{"formula": "HgZn₂S₂Se", "sg": "P3m1", "xc": "DFT-LDA", "remark": "without LO-TO splitting", "top optical phonon [cm-1]": 337}
{"formula": "Li₂PdCd", "sg": "Fm-3m", "case": "on the lattice of Li2PdAg", "xc": "DFT-LDA", "remark": "without LO-TO splitting", "top optical phonon [cm-1]": 468}
{"formula": "TiPtSi", "sg": "F-43m", "xc": "GGA-PBEsol", "remark": "without LO-TO splitting", "top optical phonon [cm-1]": 302}
{"formula": "CsAgO", "sg": "Cmcm", "case": "on the lattice of CsAuO", "xc": "GGA-PBEsol", "remark": "without LO-TO splitting", "top optical phonon [cm-1]": 512}